1. Bi2MgMnS4Br2 [C2/m]: r2SCAN meta-GGA Bi 6s orbital occupancy per atom 1.9, occupied Bi 6s band center relative to the valence band maximum -10.52 eV, Bi 6p orbital occupancy per atom 2.2, Mn 3d orbital occupancy per atom 5.3, occupied Mn 3d band center relative to the valence band maximum -2.74 eV, S 3p orbital occupancy per atom 4.8
2. hexagonal Ba3CaTiWO9 [P6_3mc, hexagonal]: r2SCAN meta-GGA Ba 5p orbital occupancy per atom 5.9, occupied Ba 5p band center relative to the valence band maximum -10.91 eV, Ti 3d orbital occupancy per atom 2.1, occupied Ti 3d band center relative to the valence band maximum -2.41 eV, W 5d orbital occupancy per atom 3.1, occupied W 5d band center relative to the valence band maximum -4.26 eV
3. orthorhombic PrCuSn2 [Cmcm, orthorhombic]: r2SCAN meta-GGA Pr 5d orbital occupancy per atom 2.3, DOS-weighted average of E − EF over occupied Pr 5d states -2.38 eV, Cu 3d orbital occupancy per atom 9.7, DOS-weighted average of E − EF over occupied Cu 3d states -3.80 eV, Sn 5s orbital occupancy per atom 1.4, DOS-weighted average of E − EF over occupied Sn 5s states -8.05 eV
4. tetragonal Sr2Pd4Sn3Bi [P-4m2, tetragonal]: r2SCAN meta-GGA Bi 6s orbital occupancy per atom 1.8, DOS-weighted average of E − EF over occupied Bi 6s states -11.24 eV, Bi 6p orbital occupancy per atom 3.5, DOS-weighted average of E − EF over occupied Bi 6p states -3.16 eV
5. Sc3Cu4Ge2Si2 [Immm]: r2SCAN meta-GGA Ge 4p orbital occupancy per atom 3.3, DOS-weighted average of E − EF over occupied Ge 4p states -3.14 eV, Si 3p orbital occupancy per atom 3.5, DOS-weighted average of E − EF over occupied Si 3p states -3.54 eV
6. hexagonal La4Pt3Te [P6_3/mmc, hexagonal]: r2SCAN meta-GGA La 5d orbital occupancy per atom 2.0, DOS-weighted average of E − EF over occupied La 5d states -2.96 eV, La 4f orbital occupancy per atom 0.2, DOS-weighted average of E − EF over occupied La 4f states -2.74 eV, Pt 5d orbital occupancy per atom 8.9, DOS-weighted average of E − EF over occupied Pt 5d states -3.63 eV
7. orthorhombic Pd5CuGa6 [Cmmm, orthorhombic]: r2SCAN meta-GGA Pd 4d orbital occupancy per atom 9.3, DOS-weighted average of E − EF over occupied Pd 4d states -3.76 eV, Cu 3d orbital occupancy per atom 9.7, DOS-weighted average of E − EF over occupied Cu 3d states -3.59 eV, Ga 4s orbital occupancy per atom 1.1, DOS-weighted average of E − EF over occupied Ga 4s states -7.36 eV
8. tetragonal CaScSb [I4/mmm, tetragonal]: r²SCAN+rVV10 Sc 3d orbital occupancy per atom 1.9, DOS-weighted average of E − EF over occupied Sc 3d states -1.51 eV, Sb 5s orbital occupancy per atom 1.7, DOS-weighted average of E − EF over occupied Sb 5s states -9.99 eV, Sb 5p orbital occupancy per atom 4.6, DOS-weighted average of E − EF over occupied Sb 5p states -3.15 eV